Task: estimate the r2SCAN+rVV10 result for KPbBr₃ (space group Cmcm).
Answer: formation energy -1.43 eV/atom

Task: estimate the r2SCAN+rVV10 result for LiMnP (space group P4₂/mmc).
Answer: formation energy -0.69 eV/atom

Task: estimate the r2SCAN result for Zr2MnFe3 (space group R-3m) (no spin).
Answer: formation energy 0.19 eV/atom

Task: estimate the r2SCAN result for Mn2As (space group Pm).
Answer: formation energy -0.32 eV/atom

Task: estimate the r2SCAN result for Ta₃O₇F (space group Cmmm).
Answer: formation energy -3.16 eV/atom

Q: What does r2SCAN give for Rb₂SnTeO₆ (space group P3̄1c)?
A: The formation energy is -1.63 eV/atom.

Q: What does r2SCANh give for InSbO4 (space group P21212)?
A: The formation energy is -1.69 eV/atom.

Q: What does r2SCAN+D4 give for Pt2TeI2 (space group I-4m2)?
A: The formation energy is -0.23 eV/atom.

Task: estimate the r2SCAN result for NaRhSe₂ (space group P3̄m1).
Answer: formation energy -0.85 eV/atom

Q: What does r2SCAN+U give for RbInCrF4 (space group Cccm)?
A: The formation energy is -2.43 eV/atom.

Task: estimate the r2SCAN+rVV10 result for LaPtAu (space group Imma).
Answer: formation energy -0.83 eV/atom

Task: estimate the r2SCAN+rVV10 result for NbIBr₃ (space group Immm).
Answer: formation energy -0.94 eV/atom